Calculated properties

We ran r2SCAN + a Boltzmann size-effect model on Ir₃Li [#44] ((100) single crystal, transport along [001], fully diffuse surface scattering (p = 0)) (remark: not checked against measurements; its bulk resistivity comes from a calculation that missed its lab check) and found that its thin-film resistivity at 295 K and 5 nm thickness is 26.9 uOhm cm, its thin-film resistivity at 295 K and 10 nm thickness is 21.8 uOhm cm and its thin-film resistivity at 295 K and 20 nm thickness is 19.4 uOhm cm.

We ran r2SCAN + a Boltzmann size-effect model on AlLuSi [#63] (single-crystalline, specularity parameter p = 0, average over crystal orientations) (remark: not checked against measurements; its bulk resistivity comes from a calculation that missed its lab check) and found that its thin-film resistivity at 295 K and 5 nm thickness is 37.7 uOhm cm, its thin-film resistivity at 295 K and 10 nm thickness is 27.6 uOhm cm, its thin-film resistivity at 295 K and 20 nm thickness is 22.0 uOhm cm and its thin-film resistivity at 295 K and 50 nm thickness is 18.6 uOhm cm.

When Sn₄Ni₃ [#12] ((010) single crystal, transport along [001], fully diffuse surface scattering (p = 0)) is calculated with r2SCAN + a Boltzmann size-effect model (remark: not checked against measurements; its bulk resistivity comes from a calculation that missed its lab check), the thin-film resistivity at 295 K and 5 nm thickness is 24.4 uOhm cm, the thin-film resistivity at 295 K and 10 nm thickness is 19.9 uOhm cm and the thin-film resistivity at 295 K and 20 nm thickness is 17.2 uOhm cm.

When GaPtSc [#62] ((110) single crystal, transport along [001], fully diffuse surface scattering (p = 0)) is calculated with r2SCAN + a Boltzmann size-effect model (remark: not checked against measurements; its bulk resistivity comes from a calculation that missed its lab check), the thin-film resistivity at 295 K and 5 nm thickness is 65.8 uOhm cm, the thin-film resistivity at 295 K and 10 nm thickness is 53.5 uOhm cm and the thin-film resistivity at 295 K and 20 nm thickness is 47.2 uOhm cm.